Crystal; Space group; Case; Functional; Remark; Result
Ta4FeP; P4/mcc; neutral phosphorus on the iron site, simulation box of 24 atoms; HSE06; -; electronic density of states near the Fermi level (within about 0.4 eV) 0.453 states/eV per atom
Ir5Ge7; I4mm; iron-for-iridium substitution (5-fold site), site fraction 1/15; vdW-DF-cx; -; electronic density of states near the Fermi level (within about 0.4 eV) 0.415 states/eV per atom
Sn5Ge3Si4; Pm; phosphorus-for-tin substitution (site 5 of 5), site fraction 1/10; HISS; -; electronic density of states near the Fermi level (within about 0.4 eV) 0.143 states/eV per atom
PtAg3; Pm-3m; zinc-for-silver substitution, site fraction 1/24; r2SCAN+D3(BJ); -; electronic density of states near the Fermi level (within about 0.4 eV) 0.256 states/eV per atom
LaCuIrGe2; I-4m2; -; HSE06; -; electronic density of states near the Fermi level (within about 0.4 eV) 0.461 states/eV per atom
Mg6Ga5Al; Immm; neutral gallium vacancy defect (site 3 of 3), simulation box of 36 atoms; rMS-RPBEl; -; electronic density of states near the Fermi level (within about 0.4 eV) 0.365 states/eV per atom
BaCu2InSe4; I-42m; -; HSE06; -; electronic density of states near the Fermi level (within about 0.4 eV) 0.255 states/eV per atom
L12 TiPt3; -; scandium-for-titanium substitution, site fraction 1/8; r2SCAN-L; doubtful; electronic density of states near the Fermi level (within about 0.4 eV) 0.532 states/eV per atom
CoNi3Cu2Al6; Amm2; lead-for-aluminum substitution (next to 6 Al, 2 Cu and 6 Ni), site fraction 1/12; LDA; -; electronic density of states near the Fermi level (within about 0.4 eV) 0.377 states/eV per atom
Zr6NO2; Pnnm; neutral nitrogen vacancy defect, simulation box of 36 atoms; HISS; -; electronic density of states near the Fermi level (within about 0.4 eV) 0.325 states/eV per atom
A15 Cr3Ir; -; -; optPBE-vdW; -; electronic density of states near the Fermi level (within about 0.4 eV) 1.452 states/eV per atom
MnAu2; Pnma; neutral gold vacancy defect (site 2 of 2), simulation box of 24 atoms; r²SCAN; -; "electronic density of states near the Fermi level (within about 0.4 eV) 0.388 states/eV per atom; DOS spin polarization near E_F 0.07 %; net spin magnetisation per cell 0.167 Bohr magnetons; maximum atom-resolved spin moment 4.420 Bohr magnetons"
bcc Fe; Im-3m; Pd substituting for Fe, 1 in 32; r2SCAN+rVV10; -; "electronic density of states near the Fermi level (within about 0.4 eV) 0.685 states/eV per atom; DOS spin polarization near E_F -59.97 %; net spin magnetisation per cell 83.21 Bohr magnetons; maximum atom-resolved spin moment 2.874 Bohr magnetons"
HfTi4NbN6; P4mm; Pb substituting for Hf, 1 in 4; r²SCAN; -; electronic density of states near the Fermi level (within about 0.4 eV) 0.352 states/eV per atom
SnGe5Si8; R3m; neutral hydrogen interstitial, simulation box of 42 atoms; r²SCAN; -; electronic density of states near the Fermi level (within about 0.4 eV) 0.070 states/eV per atom
La2RuFeSi4; Amm2; neutral ruthenium on the iron site, simulation box of 32 atoms; HSE06; -; electronic density of states near the Fermi level (within about 0.4 eV) 0.357 states/eV per atom
Sc5Sb4Bi; Immm; tin-for-antimony substitution (site 2 of 2), dopant: Sn, 12.5%; LDA; -; electronic density of states near the Fermi level (within about 0.4 eV) 0.282 states/eV per atom
LaRh2P2; Cmme; Y substituting for La, 1 in 6; PBEsol; -; electronic density of states near the Fermi level (within about 0.4 eV) 0.505 states/eV per atom
Y3Al2; P4/mbm; neutral yttrium vacancy defect (6-fold site), simulation box of 30 atoms; r2SCAN+D3(BJ)-ATM; -; electronic density of states near the Fermi level (within about 0.4 eV) 1.018 states/eV per atom
CaTiIr2Ge; I-4m2; neutral iridium vacancy defect, simulation box of 25 atoms; r2SCAN+SOC; -; electronic density of states near the Fermi level (within about 0.4 eV) 0.651 states/eV per atom
Ir6Rh6Ti3Al; Fmm2; -; vdW-DF3-opt1; -; electronic density of states near the Fermi level (within about 0.4 eV) 0.834 states/eV per atom
Ta2Sn3Se10; P-1; neutral selenium vacancy defect (site 2 of 5), simulation box of 30 atoms; GAM; doubtful: the average over energy may be far from the value at the Fermi level itself, and can even change the other way; electronic density of states near the Fermi level (within about 0.4 eV) 0.236 states/eV per atom
Ca2Ni3CuGa4; P-4m2; neutral nickel vacancy defect (4-fold site), simulation box of 30 atoms; r2SCAN+rVV10; -; electronic density of states near the Fermi level (within about 0.4 eV) 0.515 states/eV per atom
MgMoPt6; P4/mmm; indium-for-magnesium substitution, site fraction 1/4; OFR2; -; electronic density of states near the Fermi level (within about 0.4 eV) 0.704 states/eV per atom
PtCu6Zn; P4/mmm; neutral zinc vacancy defect, simulation box of 32 atoms; r²SCAN; -; electronic density of states near the Fermi level (within about 0.4 eV) 0.294 states/eV per atom
TiRhPdCu; Pmmm; neutral Ti vacancy, 32-atom cell; r2SCAN+SOC; -; electronic density of states near the Fermi level (within about 0.4 eV) 0.414 states/eV per atom
Zr2Ta2MoC5; C2/m; neutral Zr vacancy, 30-atom cell; PBEsol; -; electronic density of states near the Fermi level (within about 0.4 eV) 0.289 states/eV per atom
L12 Pt3Sn; -; silver-for-tin substitution, site fraction 1/8; r²SCAN; -; electronic density of states near the Fermi level (within about 0.4 eV) 0.464 states/eV per atom
CoPtGe2; P2_1/m; -; PBEsol; -; electronic density of states near the Fermi level (within about 0.4 eV) 0.330 states/eV per atom
Hf3VCN3; Amm2; -; PBEsol; -; "electronic density of states near the Fermi level (within about 0.4 eV) 0.381 states/eV per atom; DOS spin polarization near E_F 5.39 %; maximum atom-resolved spin moment 0.432 Bohr magnetons"
CsCl-type CaHg; Pm-3m; Ag substituting for Hg, 1 in 16; r²SCAN; -; electronic density of states near the Fermi level (within about 0.4 eV) 0.564 states/eV per atom
δ-Pd2Al3; -; vanadium-for-palladium substitution, site fraction 1/18; PBEsol; -; "electronic density of states near the Fermi level (within about 0.4 eV) 0.304 states/eV per atom; DOS spin polarization near E_F 1.97 %; net spin magnetisation per cell 2.565 Bohr magnetons; maximum atom-resolved spin moment 1.848 Bohr magnetons"